Calculated properties

According to PBEsol, Va_As⁰ in CaSnAs₂O₈ (C2/m, #12) (48 atoms per supercell) (remark: doubtful) has a calculated widest gap near the Fermi level of 1.058 eV.
According to r2SCAN+rVV10, Cs₃As (P6₃cm, #185) has a calculated widest gap near the Fermi level of 0.387 eV and a calculated gap between filled and empty levels of 0.387 eV.